Relaxed structures from a DFT study of S on As's site next to Si on As's site in GaAs (F-43m)

They can include metastable forms, forms that only their symmetry keeps from distorting, and reference structures, such as a clean host or a free molecule. Many lattices were held, and may come from another functional. Learned potentials proposed many of the starting structures, and made any amorphous part.

A supercell with the defect (106 As, 108 Ga, 1 S and 1 Si atoms), relaxed in r2SCAN:
216
Lattice="0 0 -17.0037 17.0042 0 0 0 -17.0043 0" pbc="T T T"
Ga 2.827 -8.491 -16.999
Ga 0.015 -5.673 -16.983
Ga 14.164 -2.818 -16.983
Ga 11.347 -0.008 -16.999
As 1.406 -15.585 -15.585
As 7.083 -15.589 -15.59
As 12.756 -15.587 -15.588
As 4.249 -12.755 -15.59
As 9.919 -12.753 -15.588
As 15.587 -12.755 -15.586
As 1.416 -9.919 -15.589
As 7.085 -9.919 -15.588
As 12.751 -9.921 -15.585
As 4.251 -7.082 -15.588
As 9.917 -7.087 -15.585
As 15.575 -7.077 -15.595
As 7.083 -4.251 -15.587
As 12.762 -4.264 -15.595
As 1.419 -4.236 -15.598
As 4.251 -1.427 -15.586
As 9.919 -1.418 -15.59
As 15.602 -1.415 -15.597
Ga 2.836 -17.002 -14.184
Ga 8.5 -17.002 -14.171
Ga 0.007 -14.171 -14.169
Ga 5.668 -14.171 -14.171
Ga 11.336 -14.172 -14.171
Ga 2.837 -11.338 -14.17
Ga 8.501 -11.337 -14.17
Ga 14.174 -11.339 -14.171
Ga 0.008 -8.498 -14.174
Ga 5.666 -8.502 -14.171
Ga 11.335 -8.503 -14.169
Ga 2.82 -5.673 -14.178
Ga 8.499 -5.665 -14.172
Ga 14.172 -5.667 -14.155
Ga 5.667 -2.827 -14.171
Ga 11.341 -2.827 -14.175
Ga 17.002 -2.836 -14.17
Ga 14.165 -0.014 -14.177
As 4.25 -15.588 -12.754
As 9.919 -15.587 -12.753
As 15.587 -15.593 -12.761
As 1.416 -12.75 -12.751
As 7.085 -12.753 -12.753
As 12.754 -12.754 -12.754
As 4.251 -9.919 -12.753
As 9.919 -9.919 -12.753
As 15.587 -9.914 -12.758
As 1.416 -7.086 -12.75
As 7.084 -7.084 -12.754
As 12.751 -7.087 -12.751
As 4.245 -4.251 -12.761
As 9.924 -4.251 -12.759
As 1.418 -1.415 -12.758
As 7.087 -1.418 -12.751
As 12.751 -1.418 -12.75
As 15.588 -4.25 -12.748
Ga 2.835 -14.171 -11.337
Ga 8.501 -14.17 -11.336
Ga 14.172 -14.175 -11.34
Ga 0.002 -11.333 -11.336
Ga 5.668 -11.337 -11.336
Ga 11.337 -11.338 -11.336
Ga 2.835 -8.505 -11.334
Ga 8.501 -8.502 -11.336
Ga 14.172 -8.503 -11.335
Ga 0.001 -5.669 -11.332
Ga 5.663 -5.666 -11.34
Ga 11.336 -5.667 -11.336
Ga 2.833 -2.833 -11.341
Ga 8.505 -2.832 -11.338
Ga 14.17 -2.833 -11.332
Ga 0.002 -0.001 -11.34
Ga 5.668 0.001 -11.337
Ga 11.334 0.001 -11.334
As 1.416 -15.588 -9.92
As 7.085 -15.587 -9.919
As 12.754 -15.587 -9.919
As 4.251 -12.753 -9.919
As 9.919 -12.753 -9.919
As 15.587 -12.753 -9.919
As 1.416 -9.919 -9.918
As 7.085 -9.919 -9.919
As 12.754 -9.919 -9.918
As 4.251 -7.084 -9.919
As 9.919 -7.084 -9.919
As 15.587 -7.086 -9.919
As 7.085 -4.251 -9.92
As 12.752 -4.251 -9.919
As 1.418 -4.25 -9.919
As 4.25 -1.417 -9.92
As 9.919 -1.417 -9.919
As 15.588 -1.416 -9.919
Ga 14.173 -17.003 -8.501
Ga 0 -14.173 -8.499
Ga 5.667 -14.172 -8.501
Ga 11.337 -14.17 -8.501
Ga 2.834 -11.337 -8.502
Ga 8.501 -11.337 -8.501
Ga 14.171 -11.334 -8.498
Ga 0 -8.504 -8.502
Ga 5.668 -8.502 -8.502
Ga 11.336 -8.503 -8.501
Ga 2.836 -5.666 -8.502
Ga 8.505 -5.668 -8.498
Ga 14.171 -5.668 -8.505
Ga 0.004 -2.83 -8.502
Ga 5.665 -2.834 -8.5
Ga 11.334 -2.834 -8.503
Ga 2.834 0 -8.499
Ga 8.502 0 -8.503
As 4.251 -15.587 -7.084
As 9.919 -15.586 -7.085
As 15.589 -15.594 -7.079
As 1.417 -12.751 -7.087
As 7.085 -12.753 -7.084
As 12.754 -12.753 -7.084
As 4.251 -9.919 -7.085
As 9.919 -9.919 -7.085
As 15.587 -9.912 -7.077
As 1.418 -7.089 -7.089
As 7.085 -7.084 -7.084
As 12.755 -7.083 -7.084
As 9.926 -4.251 -7.078
As 15.587 -4.251 -7.09
As 4.245 -4.25 -7.079
As 1.416 -1.418 -7.081
As 7.087 -1.417 -7.088
As 12.749 -1.415 -7.089
Ga 11.337 -17.002 -5.668
Ga 2.828 -14.172 -5.667
Ga 8.5 -14.171 -5.665
Ga 14.173 -14.171 -5.667
Ga -0.001 -11.339 -5.667
Ga 5.667 -11.339 -5.665
Ga 11.336 -11.337 -5.668
Ga 2.836 -8.502 -5.667
Ga 8.501 -8.503 -5.668
Ga 14.166 -8.494 -5.659
Ga 0.007 -5.665 -5.682
Ga 5.668 -5.666 -5.668
Ga 11.345 -5.673 -5.659
Ga 2.832 -2.828 -5.651
Ga 8.5 -2.835 -5.668
Ga 14.174 -2.826 -5.683
Ga 5.667 -0.006 -5.667
Ga 0.007 -0.003 -5.65
As 7.083 -15.587 -4.251
As 12.754 -15.588 -4.251
As 4.251 -12.755 -4.25
As 9.919 -12.753 -4.25
As 1.418 -9.92 -4.251
As 7.085 -9.919 -4.25
As 4.25 -7.084 -4.251
As 7.083 -4.249 -4.251
As 9.917 -1.415 -4.252
As 1.428 -15.589 -4.249
As 15.589 -12.755 -4.25
As 12.755 -9.919 -4.25
As 9.919 -7.083 -4.25
As 15.601 -7.072 -4.24
As 1.396 -4.261 -4.245
As 12.765 -4.237 -4.241
As 4.25 -1.406 -4.25
As 15.577 -1.439 -4.245
Ga 14.191 -16.99 -2.837
Ga 0.001 -14.183 -2.836
Ga 5.662 -14.177 -2.826
Ga 11.337 -14.171 -2.834
Ga 2.833 -11.342 -2.831
Ga 8.505 -11.334 -2.833
Ga 14.171 -11.342 -2.836
Ga 0.002 -8.512 -2.831
Ga 5.667 -8.501 -2.834
Ga 11.341 -8.497 -2.84
Ga 8.496 -5.668 -2.836
Ga 14.159 -5.679 -2.839
Ga 2.848 -5.649 -2.838
Ga 0.069 -2.767 -2.81
Ga 5.657 -2.834 -2.837
Ga 11.326 -2.832 -2.832
Ga 2.778 -0.059 -2.796
Ga 8.497 -0.001 -2.831
As 4.24 -15.598 -1.431
As 9.925 -15.594 -1.418
As 15.589 -15.584 -1.405
As 1.418 -12.76 -1.417
As 7.086 -12.752 -1.418
As 12.75 -12.751 -1.417
As 4.244 -9.913 -1.417
As 9.925 -9.913 -1.417
As 15.588 -9.925 -1.417
As 1.407 -7.067 -1.432
As 7.087 -7.088 -1.417
As 12.76 -7.078 -1.404
S 15.573 -4.266 -1.412
As 4.254 -4.249 -1.406
As 9.914 -4.25 -1.417
Si 1.408 -1.423 -1.39
As 7.078 -1.416 -1.418
As 12.77 -1.426 -1.433
Ga 5.652 -17.002 0
Ga 2.836 -14.186 0
Ga 8.503 -14.174 0.001
Ga 14.171 -14.169 -0.007
Ga 0.004 -11.346 0
Ga 5.664 -11.335 0.001
Ga 11.335 -11.337 -0.002
Ga 8.502 -8.504 -0.002
Ga 14.172 -8.517 0.001
Ga 5.67 -5.667 -0.007
Ga 11.322 -5.667 0
Ga 2.807 -2.789 -0.045
Ga 8.492 -2.83 -0.001
Ga 0.045 -0.027 -0.042
